Computed values

1. Au-Zn-Sn compound AuZn2Sn (space group Cm): r2SCAN interband ε2 (0.5 eV) 53, interband ε2 (0.75 eV) 65, interband ε2 (1 eV) 51, interband ε2 (1.25 eV) 44, interband ε2 (1.5 eV) 31, interband ε2 (2 eV) 23
2. Eu2Os3B5 (space group C2): r2SCAN unscreened plasma energy of free electrons 1.48 eV, least unscreened plasma energy over polarisations 1.03 eV, lowest plasmon 15.53 eV, sunlight absorbed by an opaque piece 56 %, daylight through a 10 nm film 32 %, width of hyperbolic range 0.00 eV